bare (0001) surface of α-Al2O3, F atom (bonded to Xe, and to Al of the surface) of intact adsorbed XeF2, θ = 0.73 nm⁻² by HSE06 ΔSCF on r2SCAN+rVV10 geometries (remark: not checked against measurements; at best metastable, as a reacted form is lower; less sure, as electrons probably drifted into a level that the hole pulls down) -> ΔE_B(F 1s) relative to Xe-bonded F in XeF2 gas -0.27 eV
monoclinic HfO2, interstitial H complexed with F substituting for O, charge -2, on the O site with 4 Hf at 2.14 to 2.25 Å, atom: F with 3 Hf at 2.09 to 2.33 Å and 6 O at 2.39 to 2.69 Å, part of the defect by PBEsol ΔSCF on r2SCAN geometries (remark: such values missed their lab check, which had only other elements; less sure, as charge may have moved towards the hole) -> F 1s core-level binding energy shift relative to substitutional F on the O site in charge state +1 -1.92 eV